1. Ga2HfNi3 (space group P63/mmc, No. 194): DFT-r2SCAN Hf 5d contribution to N(E_F) in states per eV per Hf atom 0.82, Ni 3d contribution to N(E_F) in states per eV per Ni atom 0.68, Ga 4s contribution to N(E_F) in states per eV per Ga atom 0.045, Ga 4p contribution to N(E_F) in states per eV per Ga atom 0.34
2. Sc2NiPd (space group P4/mmm): DFT-r2SCAN Sc 3d contribution to N(E_F) in states per eV per Sc atom 0.58, Ni 3d contribution to N(E_F) in states per eV per Ni atom 0.49, Pd 4d contribution to N(E_F) in states per eV per Pd atom 0.17
3. SnY (space group Pnma, No. 62): DFT-r2SCAN Y 4d contribution to N(E_F) in states per eV per Y atom 0.64, Sn 5s contribution to N(E_F) in states per eV per Sn atom 0.011, Sn 5p contribution to N(E_F) in states per eV per Sn atom 0.18
4. As2Co3Zr (space group C2/m, No. 12): DFT-r2SCAN Zr 4d contribution to N(E_F) in states per eV per Zr atom 0.34, Co 3d contribution to N(E_F) in states per eV per Co atom 0.54, As 4s contribution to N(E_F) in states per eV per As atom 0.009, As 4p contribution to N(E_F) in states per eV per As atom 0.11
5. FeMn5V6 (space group Immm, No. 71): DFT-r2SCAN V 3d contribution to N(E_F) in states per eV per V atom 0.69, Mn 3d contribution to N(E_F) in states per eV per Mn atom 0.31, Fe 3d contribution to N(E_F) in states per eV per Fe atom 0.23
6. Au2BiPd9 (space group P4/mmm, No. 123): DFT-r2SCAN Pd 4d contribution to N(E_F) in states per eV per Pd atom 0.89, Au 5d contribution to N(E_F) in states per eV per Au atom 0.11, Bi 6s contribution to N(E_F) in states per eV per Bi atom 0.036, Bi 6p contribution to N(E_F) in states per eV per Bi atom 0.23
7. Al7Y3Zn2 (space group R-3m, No. 166): DFT-r2SCAN Y 4d contribution to N(E_F) in states per eV per Y atom 0.53, Zn 3d contribution to N(E_F) in states per eV per Zn atom 0.009, Al 3p contribution to N(E_F) in states per eV per Al atom 0.12
8. As3Cd4K (space group R-3m, No. 166): r²SCAN+rVV10 Cd 4d contribution to N(E_F) in states per eV per Cd atom 0.001, As 4s contribution to N(E_F) in states per eV per As atom 0.00, As 4p contribution to N(E_F) in states per eV per As atom 0.024